## aqueous [HfCl2(H2O)5]²⁺, distorted pentagonal bipyramidal, singlet
ωB97M-V/SMD//B3LYP-D4 with no outer waters results
smallest Hf–Cl Wiberg bond index (WBI): 0.81
maximum Hf–Cl Wiberg bond index: 0.91
min. Hf–O(aqua) Wiberg bond order (WBO): 0.36
largest Wiberg index between hafnium and any aqua ligand: 0.45